rev-vdW-DF2 on r2SCAN+rVV10 geometries gives the reaction Si-CH3 + HF → Si-F + CH4 of one molecule with one Si-CH3 bond in Si22C22O33H66 supercell representing low-k OSG (SiCOH) with one terminal methyl per Si (scission of a representative 1.84 Å bond, with 3 O and 1 C around the attacked silicon and 3 H and 1 Si around the leaving carbon, whose other bonds lie 109°, 111° and 113° from it) (remark: the same calculation in r2SCAN+rVV10 missed its lab check on reaction energies; the glass is a bond-switching model) a reaction energy ΔE (from the isolated molecule and bare glass, byproduct released as gas, negative if favorable) of -1.43 eV.
HSE06 gives B on Si's site next to interstitial Cu in alpha-quartz SiO2 (space group P3221) (charge -1, spin 1/2, about C2 symmetry, nucleus: O with 2 Si at 1.60 to 1.71 Å, 2.57 Å from the atom with the most spin, mean of 2 alike) (remark: this charge is never the stable one) a ¹⁷O A_iso of -117 MHz, an axial component of the ¹⁷O hyperfine tensor, (A∥ − A_iso)/2 of -24.1 MHz, an e²qQ/h for ¹⁷O of -4.54 MHz, a quadrupolar asymmetry parameter ηQ of 0.48, a local spin population from Voronoi analysis of 0.152 electrons and a spin-up minus spin-down s occupation in the atom's PAW sphere of 0.013 electrons.
r²SCAN predicts that interfacial S at coincident Cu(111)/w-AlN(000-1) (N-terminated) (substitution at the most compressed Cu site, coverage one solute per 0.72 nm², 13 and 9 surface cells matched, relative rotation 13.9°, AlN strained -2.2% and -2.2%) (remark: not checked against measurements; an idealized interface, with no sites tried inside the AlN) has an E_seg vs. substitutional solute in bulk Cu (E_seg < 0: segregation favored) of -0.41 eV.
HSE06 gives polar orthorhombic (Pca21) HfO2 with Si on 12.5% of the cation sites, with the dopants filling adjacent cation planes in turn, normal to the polar phase's a axis (stress-free, Hf28Si4O64 cell) a mean static dielectric constant at fixed strain of 22.0, a low-frequency dielectric constant along [100], the long axis, at constant strain of 17.9, a constant-strain static dielectric constant, b-axis component of 23.0 and an ε33^S (static, polar axis c) of 25.1.
r²SCAN predicts that vacancy-mediated migration of Au in NiAl (nickel monoaluminide) (space group Pm-3m) (substitutional on the Al site, paired with V_Al) has a net atomic charge of Au from Bader analysis, lowest-energy state of -1.21 e, a μ(Au) in the lowest-energy state of 0.0 μB, a ground-state relaxation volume of -2.9 Å^3, a shortest Au–Ni interatomic distance in the most stable configuration of 2.59 Å and a shortest Au–Al interatomic distance in the most stable configuration of 2.69 Å.
r2SCAN+rVV10 gives SrSnO3 (perovskite) ((001) film, biaxial ε∥ = +3%, SG Pnma) (remark: not checked against measurements) a Sn effective coordination number of 5.9, a maximum displacement d_max of Sn from its ideal site of 0.00 Å and a maximum displacement d_max of O from its ideal site of 0.46 Å.
RPBE + transition-state theory with r2SCAN vibrations gives Si vacancy in TaSi2 (space group P6222) (remark: the same calculation in r2SCAN missed its lab check on diffusion in compounds) a base-10 logarithm of the c-axis defect diffusivity in cm²/s at 300 °C of -9.2.
HSE06 predicts that N on C's site in C (space group Fd-3m) (neutral, 1 unpaired electron) (remark: from a small supercell, whose images affect the defect strongly) has a N–C distance to the 3 nearest C neighbors of 1.46 Å, a N–C stretching force constant for the 3 nearest C neighbors of 17.1 eV/Å², a distance between N and its 4th closest C neighbour of 2.01 Å and a bond-stretching force constant k between N and its 4th closest C atom of 8.4 eV/Å².
HSE06 predicts that Cr on Ga's site in wurtzite GaN (space group P63mc) (charge 0, spin 3/2, about C1 symmetry, nucleus: Ga with 4 N at 1.95 to 1.96 Å, 3.2 Å from the atom with the most spin, mean of 2 alike) (remark: the isotropic part lacks core polarization) has a smallest-magnitude principal value of the ⁶⁹Ga hyperfine tensor of 21.1 MHz, a middle principal value of A(⁶⁹Ga) by magnitude of 21.4 MHz and a ⁶⁹Ga A-tensor eigenvalue of largest magnitude of 25.2 MHz.
optB88-vdW//rev-vdW-DF2 gives cyclo[CCCH2CH2CCHCH2CH] adsorbed on Ru(0001) (remark: the same calculation in rev-vdW-DF2 missed its lab check) a formation energy relative to CH4(g) and H2(g) of 7.07 eV.
r²SCAN predicts that grain-boundary C in fcc Cu (Σ17 symmetric tilt, (410) plane, [001] axis) (solute concentration at the boundary of 1 atom/0.79 nm²) (remark: this method missed its lab check) has a segregation energy at the most stable site, relative to an interstitial site in bulk Cu (negative = favorable segregation) of -1.00 eV.
HSE06 predicts that the O_3≡Si• center near the Si(001)/nitrided SiO2 interface (5.9 angstroms inside the SiO2 (amorphous) from interface 1) (remark: one site in one model) has a net magnetic moment (spin only) in charge state +1 of 0.00 μB, a shortest bond distance from the Si atom, to a neighbouring O, charge state +1 of 1.555 Å and an IAO charge of the Si atom, charge state +1 of 1.91 e.